{"formula": "Mg-substituted BeO in the zinc blende structure, with a Mg cation site fraction of 33.3%", "case": "stress-free, one quasi-random Be32Mg16O48 cell", "xc": "r2SCAN+rVV10", "mean atomic charge of Be from Bader analysis [e]": 1.76, "mean atomic charge of Mg from Bader analysis [e]": 1.72, "mean atomic charge of O from Bader analysis [e]": -1.75}